monoclinic HfO2 (P21/c), defect pair of tantalum on the hafnium site and yttrium on the hafnium site, lowest-energy configuration for each charge state
functional: DFT-r2SCAN
remark: the supercell may bias an open shell's anisotropy; not checked against measurements
strain derivative of the defect formation energy, dE_f/dε, for biaxial tension in the (001) plane, q = -1, EF at the VBM: -115 meV/%
strain derivative of the defect formation energy under uniaxial tension along [100], charge state -1, Fermi level at the VBM: -76 meV/%

MgO, lead on the magnesium site, spin-polarized, total moment 0 μB at charge state +2 and 1 μB at charge state +1
functional: DFT-HSE06
configuration coordinate displacement ΔQ for the +2/+1 transition: 1.17 amu^½ Å
maximum ionic displacement between the +2 and +1 charge states: 0.11 Å

amorphous Ga-Zn oxide (Ga:Zn = 1:1), Zn atom (neighbours O at 1.86, 1.88 and 1.89 Å; nearest metal Zn at 2.98 Å; 2.13 Å from the defect) at an O vacancy (charge +2; the missing O was bonded to 4 Zn; nearest metals Zn at 1.8 Å, Zn at 2.1 Å, Zn at 2.4 Å, Zn at 2.5 Å and Ga at 3.0 Å)
functional: HSE06 on r2SCAN geometries
remark: such values missed their lab check; a learned potential made the glass
C_Q (e²qQ/h) of ⁶⁷Zn: 56.0 MHz
ηQ: 0.37

rutile TiO2, oxygen-site vacancy, spin-polarized, total moment 0 μB at charge state +2 and 1 μB at charge state +1
functional: DD-r2SCAN
remark: depends on the cell's size
configuration coordinate displacement ΔQ for the +2/+1 transition: 1.64 amu^½ Å
maximum ionic displacement between the +2 and +1 charge states: 0.12 Å

reaction Hf(N(CH3)2)3(NH)* = Hf(N(CH3)2)3* + NH* on the HfN(100) surface terminated by Hf/N
functional: RPBE//rev-vdW-DF2
energy barrier for the surface reaction from the adsorbed initial state: 2.19 eV

clean tungsten (110) surface, reaction Pt(MeCp)Me3 → Pt(MeCp)Me2* + Me* (dissociative adsorption), lateral cell area of 1.13 nm²
functional: r2SCAN+rVV10
remark: crowded by its periodic images
transition-state Bader charge of the reacting Pt atom: -0.07 e
transition-state Bader charge of the reacting C atom: -0.39 e

bixbyite In2O3, aluminum on the indium site, S6 site of the In sublattice, no net charge
functional: r2SCAN + T-matrix
remark: not checked against measurements
lowest resonance frequency of phonon scattering from scattering phase shifts, sharp and broad resonances alike: 4.8 THz

aqueous [Te(C2HO4)(OH)3], seesaw, singlet, ligand bound by 1 carboxyl O, protonated at carboxyl O; ligand, in any protonation state: oxalate
functional: B3LYP-D4/C-PCM with no outer waters
r(Te–O_carboxyl): 2.370 Å
shortest Te–O(hydroxide) distance: 1.943 Å
longest Te–OH bond length: 1.976 Å

β-Si3N4(0001) with surface Si-H and NH densities of 6.0 and 6.0 nm⁻², etch step (*N)2(*NH)SiH + HF(g) + NH3(g) → (*N)2(*NH)SiF + H2(g) + NH3(g) (HF replacing H, with NH3 as the proton's relay), 1.50 nm² slab model
functional: r2SCAN+rVV10
remark: the saddle covers only part of the step
ZPE correction to the activation energy from the adsorbed state: -0.02 eV
zero-point energy difference, transition state minus isolated reactants: 0.14 eV

hafnium at the [1-10] tilt Σ11 (113) symmetric coincidence-site-lattice grain boundary in FCC Cu, area per solute atom of 0.85 nm²
functional: DFT-r2SCAN
remark: only its sign was checked against measurements
ΔW_sep per solute atom (Rice-Wang), solute at the most stable site of either fracture surface, negative for embrittlement: 0.07 eV
work of separation with solute minus that without, per area (solute at the most stable site of either fracture surface): 0.01 J m⁻²

interstitial O near the interfaces of ZrO2 over SiO2 on Si(001), d = 0.9 Å into a-SiO2 from interface #1, Si(001) (upper face)/SiO2, CN = 2 (to Si) for q = +1, CN = 2 (to Si) for q = -2
functional: HISS
remark: one site in one model; shallow levels aren't counted; the defect moves or rebonds away from this site; its depth differs with its charge
equilibrium charge state for any Fermi level position in the Si gap: -2 e

a-In–Ga–Zn–O with cation ratio In:Ga:Zn = 1:1:4, O atom (bonded to 1 In, 1 Ga and 1 Zn; 3.93 Å from the defect) at interstitial H (charge +1; as a hydroxyl; nearest metals Zn at 2.3 Å, Ga at 2.6 Å, Ga at 2.7 Å, In at 2.9 Å and Zn at 2.9 Å)
functional: HSE06 on r2SCAN geometries
remark: such values missed their lab check; a learned potential made the glass
nuclear quadrupole coupling constant C_Q of ¹⁷O: 5.15 MHz

thermal ALD of Ni2Al3 on Al-terminated Ni2Al3(10-11) from Ni(Me-amd)2, then AlH3(N(CH3)3), doses: 10 Pa for 2 s then 100 Pa for 10 s, with 5 s purges, Me-amd: N,N'-dimethylacetamidinate
functional: a mean-field microkinetic model on rev-vdW-DF2 (worse than guessing on published processes)
remark: this model missed its lab check; growth from the precursor alone may be false; the precursor already loosens a ligand as it lands; the model has no sink for the precursor's carbon, so any that stays limits growth; saturation is unsure, as dense layers rebuild the surface; by-products leave only because the model's crowding weakens their binding; the cycles deposit an excess of the co-reactant's metal, off the film's composition, with solid AlN favoured; the co-reactant alone keeps depositing its own metal; not yet steady
net number of Al atoms deposited per unit area per cycle at 100 °C: 4000 atoms/nm²
net number of Ni atoms deposited per unit area per cycle at 100 °C: 2.8 atoms/nm²

GaF3(01-12) with one added GaF3 unit, reaction Ga(C2H5)* + F* + Zn(C2H5)2(g) → Ga(C2H5)2* + ZnF(C2H5)(g) at the added Ga atom (originally bonded to 6 F), A = 2.01 nm² per surface cell
functional: ωB97M-V//r2SCAN+rVV10
remark: not checked against measurements
reaction energy of the ligand uptake step: -0.05 eV

HCHO on the Al/Cu-terminated (101) facet of the θ phase of CuAl2
functional: r2SCAN+rVV10//rev-vdW-DF2
remark: the same calculation in rev-vdW-DF2 missed its lab check on binding energies
adsorption Gibbs free energy ΔG_ads(T, p) at T = 200 °C and p = 10 Pa, harmonic approximation: -0.49 eV
adsorption Gibbs free energy ΔG_ads(T, p) at T = 300 °C and p = 10 Pa, harmonic approximation: -0.23 eV
adsorption Gibbs free energy ΔG_ads(T, p) at T = 400 °C and p = 10 Pa, harmonic approximation: 0.03 eV

(101) surface of α-cristobalite SiO2 with 4.9 fluorine atoms per square nanometer, etch step (*O)3SiF + CF3(g) → (*O)2SiF(CF3) + *O• (CF3• breaking the Si-O back bond, from the Si side), 1.63 nm² slab model
functional: r2SCAN+rVV10
outward dipole moment of the cell with the products adsorbed, relative to the unreacted surface: -0.13 e Å